Calculated properties

[revTPSS] tetragonal Cd4O2TeSe (I-4) (remark: doubtful: it includes the strain energy of another functional's geometry): excess enthalpy over a mechanical mixture of I-42d Cd2OSe and I-42d Cd2OTe = 5.121 meV/atom